Calculated properties

Crystal & Space group & System & Functional & Remark & Result \\
\hline
AlGaSSe2 & Imm2 & 1 + 1 superlattice & RS-DDH & - & calculated band gap 3.21 eV \\
monoclinic CsKCeI₅Br & Cm & m/n superlattice, m = 1, n = 1 & MACE-MPA-0+D3(BJ) (machine-learned potential) & - & atomic volume 43.3 Å3/atom \\
triclinic Ag₂SnAsS₄ & P1 & - & HSE06 & - & near-Fermi-level density of states (DOS, window half-width ≈ 0.4 eV) 0.304 states/eV per atom \\
Cu3Ni3C2 & R-3 & 2 + 2 superlattice & PBEsol & - & calculated band gap 0.00 eV \\
Hf3SnN & Cmcm & - & r2SCAN & - & E_form -1.05 eV per atom \\
orthorhombic Mn₃Co & Pmmn & - & PBEsol & - & lattice parameter a 3.896 Å; b 4.906 Å; unit-cell edge length c 4.245 Å; volumetric mass density 9.157 g/cc; mean nearest-neighbour (NN) spacing 2.399 Å; average distance d_avg from Mn to the 12 nearest atoms 2.429 Å \\
BaSrO2 & P-6m2 & 1 + 1 superlattice & PBEsol & - & GH 37.99 GPa; E_Hill 98.80 GPa; Poisson's ratio from the Hill-averaged bulk and shear moduli 0.300; longitudinal wave velocity of the polycrystalline aggregate 4.761 km/s; aggregate shear-wave velocity VS 2.543 km/s; θD^el 321.8 K \\
cubic Hf₂FeIr & Fm3̄m & - & SevenNet-0 (machine-learned potential) & - & atomic volume 16.7 Å3/atom \\
NbIrSi & F-43m & - & HSE06 & - & E_form -0.95 eV per atom \\
trigonal ordered Na₀.₅Li₀.₅ScS₂ & P3m1 & m/n superlattice, m = 1, n = 1 & r2SCAN & - & CBM effective mass 0.79 m₀ \\
monoclinic La₄PTeSe₂ & P2/m & - & MACE-MPA-0 (machine-learned potential) & - & GH 33.58 GPa; E_Hill 85.46 GPa; Poisson's ratio from the Hill-averaged bulk and shear moduli 0.273; longitudinal wave velocity of the polycrystalline aggregate 4.192 km/s; aggregate shear-wave velocity VS 2.344 km/s; θD^el 251.1 K \\
monoclinic Co₂CuPtNi₂Si₆ & Pm & m/n superlattice, m = 1, n = 1 & PET-OMat-S (machine-learned potential) & - & atomic volume 13.5 Å3/atom \\
Sc2AsS & R-3m & - & vdW-DF2 & doubtful: it includes the strain energy of another functional's geometry & E_form -1.70 eV per atom \\
rhombohedral Y₅P & R3̄m & - & r2SCAN & - & E_form -0.54 eV per atom \\
CsKBa2Sb2 & P-6m2 & 2 + 2 superlattice & PBEsol & doubtful & static k value 21.4 \\
HfVFeNi & P4mm & - & r2SCAN & - & near-Fermi-level density of states (DOS, window half-width ≈ 0.4 eV) 0.885 states/eV per atom \\